First-principles data

Formula & Symmetry & Case & Theory & Remark & Result \\
\hline
transition state of the gas-phase protolysis Pt(MeCp)(CH3)3 + CH3C(O)OH → Pt(CH3C(O)O)(CH3)3 + MeCpH & - & singlet path; MeCpH: 1-methylcyclopentadiene & ωB97X-D3(BJ) & - & imaginary frequency ν‡ (absolute value) 1549 cm⁻¹; Hirshfeld charge of the first reactant fragment 0.11 e \\
Ni3Si & Pm-3m & vacancy-assisted Re migration, substitutional on the Ni site, paired with V_Ni & PBEsol on r²SCAN geometries & not checked against measurements; activation energies built on it missed their lab check & migration barrier in all three dimensions 1.16 eV; maximum saddle-point energy of the dopant-moving jumps, with the lowest dopant–vacancy pair as zero 1.10 eV \\
a-In–Ga–Zn–O with cation ratio In:Ga:Zn = 2:1:3 & - & hydroxyl's H at interstitial H (charge -1; with two electrons trapped on metals) & LAK on r²SCAN geometries & such values missed their lab check, which had only other elements; a learned potential made the glass; most sites may ionize in a larger cell; some sites aren't minima in HSE06; most sites include a lasting rearrangement of the glass; most sites are probably less stable than at charge +1 & ²H C_Q magnitude (mean of 29 sites) 0.214 MHz; smallest absolute ²H quadrupole coupling constant C_Q among 29 sites 0.082 MHz; maximum magnitude of the ²H quadrupolar coupling constant C_Q over 29 sites 0.305 MHz; standard deviation (1σ) of the magnitude of the ²H quadrupolar coupling constant C_Q over 29 sites 0.062 MHz; mean magnitude of the ²H quadrupolar coupling constant C_Q over the 5 sites whose O is bonded to 2 In and 1 Zn 0.197 MHz; mean magnitude of the ²H quadrupolar coupling constant C_Q over the 6 sites whose O is bonded to 1 In and 2 Zn 0.251 MHz \\
surface reaction CH2C(CH)CH2_ads → CH2C(C)CH2_ads + H_ads on RuAl(110), Al/Ru termination & - & - & r²SCAN+rVV10//rev-vdW-DF2 & the same calculation in rev-vdW-DF2 missed its lab check; the slab's lower magnetic state isn't used & activation barrier relative to the adsorbed reactant 0.63 eV \\
a single Rh adatom on bare Ge(100), with buckled dimers (p(2×2)) & - & including any reaction with the surface & rev-vdW-DF2 & the same calculation in r2SCAN+rVV10 missed its lab check; an atom lies within the surface; it reacts with the surface, and a lower structure may well be missing & adsorption energy relative to the isolated gas-phase atom (positive = exothermic) 6.53 eV \\
polar orthorhombic (Pca21) HfO2 with Ba on 6.25% of the cation sites and Mo on 6.25% of the cation sites & - & stress-free, one quasi-random Hf28Ba2Mo2O64 cell, uniform polarization reversal through the tetragonal structure & r²SCAN+rVV10 & this method missed its lab check; the tetragonal structure is distorted; real films switch at far lower fields & E_c (intrinsic, max. path slope, forward) 9.9 MV/cm; homogeneous-switching coercive field from the path's steepest slope, backward 10.9 MV/cm \\
Ge–Si bond oxidation by aqueous H2O2/NH3 in the GeH(SiH3)(OH)-SiH3 cluster model of SiGe & - & microsolvated by 3 additional waters, 1 M etchant with its components preassociated, oxidation via a stepwise route & B3LYP-D4/C-PCM & this method missed its lab check; ωB97M-V's barriers for Ge and SiGe are far above those from measured etch rates & ΔG(lower → upper point) at T = 25 °C using the barrier-determining pair from ωB97M-V 50.1 kJ mol⁻¹ \\
a free-standing (101) film of 6 cation layers cut from tetragonal (P42/nmc) ZrO2 & - & indexed on a 3.6 × 3.6 × 5.2 Å cell, bare, doped with 1 La for Zr and 1 F for O per 45 Å² cell, dopants in the middle layers & r²SCAN+rVV10 & not checked against measurements & nearest La–F separation 3.74 Å; average bond vector change in regions remote from the dopants 0.12 Å \\
pristine TiN(100) & - & Ga atom (in C4H10Ga; bonded to 2 C, and to N and Ti of the surface) of the adsorbed product of the step GaEt3 → GaEt2* + Et*, adsorption density 0.86 nm⁻² & r²SCAN+rVV10 & the product may have lower forms & length of the shortest gallium–carbon bond 2.02 Å; Ga-C bond length (max) 2.03 Å; Ga–N bond length to the surface 2.17 Å; Ga–Ti bond length to the surface 2.59 Å; height along the surface normal, measured from the adsorbate-free slab's topmost heavy atom 2.1 Å \\
amorphous Zn2SiO4 & - & reaction Zn-O + H2 → Zn-H + H-O of one molecule with one Zn-O bond, at one 2.07 Å bond picked as typical, with the attacked Zn bonded to 5 O, and the leaving O to 1 Si and 3 Zn at angles of 96°, 117° and 121° to the bond & PBE0-D3(BJ) on r²SCAN+rVV10 geometries & a learned potential made the glass; reducing the cations instead may be far more favourable & theoretical cell bandgap at the Γ point after the reaction 4.73 eV \\
heavily Te-doped GaAlAs2 (P-4m2) with 3.12% substitution on the As sublattice (6.8×10²⁰ cm⁻³) & - & atomically ordered alloy, neutral dopants on a regular lattice, r2SCAN cell of the dopant-free crystal, SOC off & LAK on r²SCAN geometries & not checked against measurements; the sampled k-points may miss some valleys & Fermi level relative to the conduction band minimum of the undoped host at the same electron concentration with a jellium background 0.388 eV \\
β-Ga2O3 & - & vanadium substituting for Ga, octahedrally coordinated Ga site, q = +2, defect density 1e20 cm⁻³, without phonon-carrier scattering, orientation-averaged & PBEsol (partly with r²SCAN force constants) + T-matrix and Boltzmann transport & the same calculation in r2SCAN missed its lab check on dopants that give free carriers; the change in the bonds probably reaches beyond the atoms calculated & κ_L (300 K, defect mass perturbation only) 16.8 W/(m K) \\
MoS2 (2H polytype, P63/mmc) containing 5.8×10²⁰ Ta atoms per cm³ on 3.12% of its Mo lattice sites & - & bulk layered crystal, ordered array of neutral dopants, lattice fixed at undoped r2SCAN+rVV10, site symmetry -6m2 & r²SCAN+rVV10 & not checked against measurements & mean radius R_1 of the first coordination shell of Ta 2.438 Å; Ta offset from the regular lattice position 0.00 Å; average nearest-neighbor distance of the replaced atom in the undoped crystal 2.405 Å \\
N substituting for O, with H added, near the a-Al2O3/a-InGaZnO4 interface & - & 0.6 Å into the a-InGaZnO4 from interface 2 & HSE & one site in one model; shallow levels aren't counted; the passivant doesn't stay bonded at the defect; includes a wider rearrangement of the stack; a more oxidized form may be more stable & stable charge state at the a-InGaZnO4 VBM 6 e; q(E_F = E_CBM), a-InGaZnO4 0.00 e \\
SnF4(001) slab & - & top Sn atom (originally bonded to 6 F) carrying 2 Br (the surface has 2 F fewer), 1.65 nm² supercell & r²SCAN+rVV10 & a state may be metastable & Sn Bader charge 2.46 e; total Bader charge on the ligands -0.76 e; outward shift of the Sn atom 0.40 Å; shortest bond distance from the Sn atom to the surface 2.03 Å; no. of Sn-surface bonds left 3 \\
wurtzite AlN & P63mc & Sc on Al's site next to Ti on Al's site, charge 0, spin 1/2, about Cs symmetry, nucleus: Al with 4 N at 1.87 to 1.90 Å, 3.16 Å from the atom with the most spin, mean of 2 alike & DD-PBE0 on HSE06 geometries & the isotropic part lacks core polarization & isotropic hyperfine parameter a for ²⁷Al 14.0 MHz; axial part b of the aluminum-27 hyperfine interaction (A∥ = A_iso + 2b) 1.12 MHz \\